Simulation summary

With DFT-HSE06, we obtain for Al on Ga's site next to B on Ga's site in wurtzite GaN [P63mc] (charge +1, spin 1/2, about Cs symmetry, nucleus: N with 4 Ga at 1.95 Å, 2.98 Å from the atom with the most spin, mean of 2 alike) a principal component of A(¹⁴N) with the smallest absolute value of 1.43 MHz, a ¹⁴N A-tensor eigenvalue of intermediate magnitude of 1.47 MHz, a ¹⁴N hyperfine A-tensor eigenvalue with the largest absolute value of 8.62 MHz and a core-polarization correction to the ¹⁴N Fermi-contact hyperfine coupling of -2.28 MHz.
With DFT-HSE06, we obtain for the Mg–Ge complex (Mg(Al)–Ge(Al)) in w-aluminum nitride (charge -1, spin 1/2, about C1 symmetry, nucleus: N with 3 Al at 1.86 to 1.88 Å and 1 Ge at 1.99 Å, 1.99 Å from the atom with the most spin) (remark: this charge is never the stable one) a principal component of A(¹⁴N) with the smallest absolute value of 67.8 MHz, a ¹⁴N A-tensor eigenvalue of intermediate magnitude of 68.0 MHz, a ¹⁴N hyperfine A-tensor eigenvalue with the largest absolute value of 87.6 MHz and a core-polarization correction to the ¹⁴N Fermi-contact hyperfine coupling of -5.38 MHz.